Computed values

* ZrCaO3 (#148): r2SCAN shifted to the HSE06 gap long-wavelength index of refraction 1.91, optical permittivity ε_opt 3.65, real part of the complex refractive index at 589 nm 1.94, zero-frequency electronic birefringence Δn(0) 0.073, Δn at 589 nm 0.078, Abbe number 44 [experiment: ZrCaO3 (orthorhombic perovskite, Pnma): refractive index = 2.05 (at 589 nm, least principal value)]
* ZnBaS2 (#62): r2SCAN+rVV10 shifted to the HSE06 gap long-wavelength index of refraction 2.20, optical permittivity ε_opt 4.86, real part of the complex refractive index at 589 nm 2.29, zero-frequency electronic birefringence Δn(0) 0.040, Δn at 589 nm 0.049, Abbe number 19